Simulation summary

r²SCAN run on CaMg2In4 (space group I4/mmm) finished: optical dielectric constant (real part, 633 nm) = -14, optical dielectric constant (imaginary part, 633 nm) = 26
r2SCAN+rVV10 run on C24H16HgMn2N4S6Sb2 (space group P-1) finished: electron density-of-states effective mass = 6.4 m_0, CB effective density of states at 300 K = 4e+20 cm⁻³, CB1–CB2 separation within the CBM spin channel = 0.00 eV, hole effective mass m_p* = 40 m_0, valence-band density-of-states effective mass = 10 m_0, valence-band effective DOS at 300 K = 8.5e+20 cm⁻³